initially clean Al(100) after adsorption of 6.3 Br atoms per nm², simulation cell with a 1.27 nm² cross-section parallel to the surface / r2SCAN+rVV10 (remark: a rebuilt layer, which a real surface needn't reach; from a provisional projection) / ICOHP_avg before modification (unbroken backbonds to Al neighbors, lifted surface Al coordinated to 1 added Br): -2.58 eV / average ICOHP of the intact back bonds to Al after modification, for a lifted surface Al atom bonded to 1 added Br: -2.70 eV
monolayer GaSe on a polar monolayer of α-In2Se3-type Al2Se3, 1×1 on 1×1 cells, the polar layer strained to fit, as the polar layer's dipole switches from away from GaSe to toward it / rev-vdW-DF2 with spin-orbit coupling (remark: not checked against measurements) / shift in CB offset, GaSe edge minus polar-layer edge: -1.675 eV / change in the average electrostatic potential at the GaSe atoms relative to that at the polar-layer atoms: 1.642 V
gallium mononitride, defect pair of Ga-site Sc and a N self-interstitial, q = -1, point group C1 / r2SCAN (remark: the structure may be metastable in r2SCAN) / length of the defect's N-N bond: 1.451 Å / total magnetic moment (spin contribution): 0 Bohr magnetons
SiCl2SiCl3 adsorbed on Si-terminated Mo5Si3(110) / rev-vdW-DF2 / nearest-neighbor distance from adsorbate Si to surface Si: 2.38 Å / shortest Cl–Mo bond length between adsorbate and surface: 2.50 Å / r_max(Cl–Si), adsorbate-internal bonds: 2.51 Å / Si-Si bond length of the adsorbed species: 2.42 Å
chlorinated rutile TiO2(110), with 2.6 terminal Cl and 2.6 bridging Cl per nm², C atom (bonded to 2 H, O and C) of intact adsorbed EtOH, coverage 0.87 per nm² / HSE06 ΔSCF on r2SCAN+rVV10 geometries (remark: not checked against measurements) / ΔBE C 1s vs. C bonded to 2 H, O and C in EtOH(g): 0.29 eV
β-Si3N4(0001) with 6.0 NH2 and 6.0 NH per nm², etch step (*N)2(*NH)SiCl + H2O(g) → (*N)2(*NH)Si(OH) + HCl(g) (H2O replacing Cl), 1.50 nm² cell / transition-state theory on RPBE//r2SCAN+rVV10 (remark: r2SCAN+rVV10 missed its lab check on barriers; the saddle may be that of another motion) / log10(r/s⁻¹) for barrier crossing per vacant site from the gas at 1 Torr and 25 °C: -19.6 / log10(r/s⁻¹) for barrier crossing per vacant site from the gas at 1 Torr and 250 °C: -9.6 / log10(r/s⁻¹) for barrier crossing per vacant site from the gas at 1 Torr and 600 °C: -4.2
t-phase Hf0.25Zr0.75O2 (P42/nmc) with 6.25% Y (cation-site basis) and 1.56% compensating O vacancies (O-site basis), fully relaxed, single Zr23Hf7Y2O63 SQS / HSE06 on r2SCAN+rVV10 geometries (remark: the same calculation in r2SCAN+rVV10 missed its lab check) / energy difference from the polar Pca2_1 phase, E − E(Pca2_1): 13.7 meV per formula unit
thermal ALD process for RhAl with RhCl3 as the first precursor and Al(C2H5)3 as the second reactant on Al- and Rh-co-terminated RhAl(110), doses: 10 Pa for 2 s then 100 Pa for 10 s, with 5 s purges / a mean-field microkinetic model on optB88-vdW//rev-vdW-DF2 (worse than guessing on published processes) (remark: this model missed its lab check; growth from the precursor alone may be false; saturation is unsure, as dense layers rebuild the surface; self-limited growth, with solid C favoured; the cycles swing, perhaps falsely, and their mean is taken) / net GPC (Al, 100 °C): 3.4 atoms/nm² / net GPC (Rh, 100 °C): 3.4 atoms/nm²
additional F atom in a-Ta36Si14N50, one simulated sample, most stable site, local environment of Ta at 2.22, 2.35, 2.40 and 2.56 Å, neglecting zero-point motion / PBEsol on rescaled r2SCAN geometries (remark: not checked against measurements; a cell of the glass isn't fully settled; a most stable site has a host atom moved to another place, and a lower one may have been missed; a learned potential made the glass) / energy change per atom on dissolving from F2 gas into the most stable site: -3.51 eV
TaN (P-6m2), dissolved Be, rich limits set by the pure elements or spontaneous vacancies, ignoring other compounds / optB86b-vdW on r2SCAN geometries (remark: the same calculation in r2SCAN missed its lab check; may not be converged with the cell's size; this route is in doubt) / activation energy for N-vacancy-mediated diffusion at equilibrium under Ta-rich conditions, referenced to the most stable site: 5.76 eV / equilibrium activation energy Q for diffusion via N vacancies in the N-rich limit, measured from its lowest-energy site: 13.40 eV
O interstitial near the amorphous HfO2/amorphous InGa3Zn2O8 interface, site 1.0 Å deep on the a-InGa3Zn2O8 side of interface 2, coordination 1 Hf + 1 In + 2 O for q = +2, 2 Hf + 1 In for q = -2 / r2SCAN (remark: one site in one model; a metastable level in HSE06; the glass itself may hold the carrier; the defect moves or rebonds away from this site; the same calculation in HSE06 missed its lab check) / trap energy ET − EV for the 0/-1 transition, with respect to the a-InGa3Zn2O8 valence band: 1.66 eV
bixbyite diindium trioxide (Ia-3), defect pair of In-site Al and In-site W, net charge +3, at the In lattice position having 6 O atoms 2.13 to 2.23 Å away / r2SCAN (remark: such values missed their lab check, which had only other elements) / initial-state In 3d BE shift vs. pristine bulk (one atom, 2.9 Å from defect center): 1.24 eV / initial-state In 3d BE shift vs. pristine bulk (one atom, 3.1 Å from defect center): 1.24 eV / initial-state In 3d BE shift vs. pristine bulk (one atom, 4.4 Å from defect center): 0.79 eV / initial-state In 3d BE shift vs. pristine bulk (one atom, 4.5 Å from defect center): 0.89 eV / initial-state In 3d BE shift vs. pristine bulk (one atom, 4.9 Å from defect center): 0.68 eV
SiO2/Si0.75Ge0.25(001) strained to Si, Si dangling bond (backed by two Si and one Ge, a model of the Pb1 centre) near the interface, 1.0 Å into the Si0.75Ge0.25 from interface 1, total charge 0, reaction: Si-F + H2O → Si-OH + HF / RPBE (remark: one path at one site in one model; not checked against measurements) / energy difference between final and initial states, E_f − Ei: 0.33 eV
α-cristobalite-phase SiO2(101) with 4.9 surface Si-H species per nm², C atom (in C2H5O2; bonded to 3 H and C) of reacted acetic acid (turned into C2H5O2 (with H from the slab, on Si)), adsorbed at a surface density of 0.61 × 10¹⁴ per cm² / r2SCAN ΔSCF on r2SCAN+rVV10 geometries (remark: its lab check passed, but had no case like this; other products may be lower) / binding energy Eb of the carbon 1s level with respect to the vacuum level of the surface without adsorbates (calibrated to one measured line): 290.50 eV
vacancy on the Ga site near the interface of HfO2 and GaAs (110), 7.1 Å deep in GaAs at the lower interface 2, GaAs(110)/HfO2, 4 As neighbours / HSE06 (remark: one site in one model; a metastable level; the defect moves or rebonds away from this site; this method missed its lab check) / trap energy ET − EV for the +1/0 transition, with respect to the a-HfO2 valence band: 4.03 eV / CTL (+1/0) depth below the a-HfO2 CBM: 1.53 eV / (+1/-1) charge transition level above the VBM of GaAs: 0.45 eV / (0/-1) charge transition level above the VBM of GaAs: 0.07 eV / trap level (0/-1) below EC of GaAs: 1.18 eV / trap energy ET − EV for the 0/-1 transition, with respect to the a-HfO2 valence band: 3.27 eV
germanium (Fd-3m), ordered Al-for-Ge substitution (1 per 16 Ge sites), charge-neutral Ge15Al cell with F-43m symmetry, sheared on the (111) plane in the [11-2] direction, remaining stresses relaxed to zero / r2SCAN (remark: on a k-mesh that may miss the band edges) / computed bandgap Eg under 0% shear deformation (lowest empty minus highest filled level, zero when the guest atom adds free electrons or holes): 0.00 eV / computed bandgap Eg under 1.4% shear deformation (lowest empty minus highest filled level, zero when the guest atom adds free electrons or holes): 0.00 eV / computed bandgap Eg under 3.5% shear deformation (lowest empty minus highest filled level, zero when the guest atom adds free electrons or holes): 0.00 eV / computed bandgap Eg under 7% shear deformation (lowest empty minus highest filled level, zero when the guest atom adds free electrons or holes): 0.00 eV / computed bandgap Eg under 10.5% shear deformation (lowest empty minus highest filled level, zero when the guest atom adds free electrons or holes): 0.00 eV / computed bandgap Eg under 14% shear deformation (lowest empty minus highest filled level, zero when the guest atom adds free electrons or holes): 0.00 eV
Bi_5 on Ru(0001) with every fcc hollow filled by H, most favorable adsorption geometry found, cluster unreacted with the surface / r2SCAN+rVV10 (remark: this method missed its lab check; includes the adatoms' reaction with the surface's H; a larger cell may hold a lower, longer shape) / cluster binding energy per atom vs. separated adatoms on the surface (positive = bound): -0.33 eV / E_detach (one atom to an isolated adatom): -0.98 eV
MoN (Pnma), Sn migration by the vacancy mechanism, on Mo's site, paired with a vacancy of Mo, axes b < c < a / RPBE on r2SCAN geometries (remark: not checked against measurements; the perfect host can distort, which makes this less sure; a structure wasn't relaxed in its final electronic state) / solute–vacancy binding energy (positive = attractive): 1.05 eV
W(001)/o-Hf0.5Zr0.5O2/W(001) capacitor with an excess of 6.0 O/nm², N on O's site (1.3 Å outside the electrode's outer plane that the polarization points away from; nearest its centre are N at 0.0 Å, W at 1.9 Å and W at 2.1 Å) in a stack / PBEsol on r2SCAN geometries (remark: atoms' shifts narrowly missed their lab check; one small model of the interface; the stack has a lower, rebuilt form) / defect-induced initial-state O 1s binding-energy shift averaged over 2 atoms 3.2 Å from the defect center: -0.03 eV / defect-induced initial-state ΔEB(W 4f) for one atom at a distance of 3.3 Å from the defect center: -0.02 eV / defect-induced initial-state ΔEB(W 4f) for one atom at a distance of 3.4 Å from the defect center: -0.02 eV / defect-induced initial-state ΔEB(O 1s) for one atom at a distance of 3.4 Å from the defect center: -0.02 eV / defect-induced initial-state ΔEB(Hf 4f) for one atom at a distance of 3.4 Å from the defect center: 0.03 eV / defect-induced initial-state ΔEB(O 1s) for one atom at a distance of 3.5 Å from the defect center: -0.02 eV
N on O's site near the interface of amorphous Al2O3 on amorphous InGaZnO4, 2.6 Å into the amorphous Al2O3 from interface 2, at a site bonded to 2 Al, Fermi level at the VBM of amorphous InGaZnO4, against N2 molecules and O2 molecules / r2SCAN (remark: one site in one model; not converged with the cell's size; its depth differs with its charge; not checked against measurements) / formation energy, charge state +2: 3.87 eV
dissociation of adsorbed CHC into C2* and H* on the Ru/Si-terminated (110) surface of CsCl-type RuSi at an extra Si precoverage of 14.4 nm⁻², 0.97 nm² of surface per periodic cell / harmonic transition-state theory on rev-vdW-DF2 (remark: this method missed its lab check on clean surfaces' barriers; the surface itself rearranges; the barrier may be too high, as the path starts above the reactants' lowest state) / log10 of the reverse rate constant in s⁻¹ at 300 °C, per site at unit coverages: 2.4
monoclinic ZrO2 (P21/c), La on Zr's site next to Ti on Zr's site, charge -2, spin 1/2, about C1 symmetry, nucleus: O with 1 Ti at 2.02 Å and 2 Zr at 2.02 to 2.14 Å, 2.02 Å from the atom with the most spin / PBEsol on HSE06 geometries / ¹⁷O hyperfine coupling (Axx + Ayy + Azz)/3: 3.93 MHz / ¹⁷O anisotropic HFCC A_aniso (A∥ = A_iso + 2A_aniso): -1.44 MHz / ¹⁷O NQCC: -0.59 MHz / site spin magnetisation (Voronoi-cell integration): 0.011 electrons
AlHF2* → AlF2* + H* on Pt(111) / RPBE//rev-vdW-DF2 (remark: this method puts whole depositions too far uphill) / surface reaction energy ΔE, each adsorbate in its own cell: -1.72 eV
gas-phase abstraction Rh(EtCp)(chd) + F → Rh(cyclo[C(CHCH3)CHCHCHCH])(chd) + HF, chd: 1,3-cyclohexadiene / ωB97M-V//ωB97X-D3(BJ) / κ_Eckart (highest TS, 100 °C): 1 / κ_Eckart (highest TS, 200 °C): 1 / κ_Eckart (highest TS, 300 °C): 1 / κ_Eckart (highest TS, 400 °C): 1